(101) surface of α-cristobalite SiO2 with 4.9 Q³ silanols/nm², band of the bend of OH bonded to Si (mixed with the Si-O stretch of OH bonded to Si; motion of the slab's own bonds; 5 modes per cell) at the reacting site after the step O-SiMe3* + Si2Cl6 → O-Si(SiCl3)Cl2* + SiMe3Cl (earlier: SiMe3(NMe2) binds at O-H and loses NMe2 as HNMe2; SiCl3 = trichlorosilyl), supercell cross-section 1.6 nm²
functional: r²SCAN+rVV10
remark: such values missed their lab check in r2SCAN+rVV10; the product may have lower forms
harmonic wavenumber (intensity-weighted mean): 875 cm-1
harmonic wavenumber with D in place of H: 722 cm-1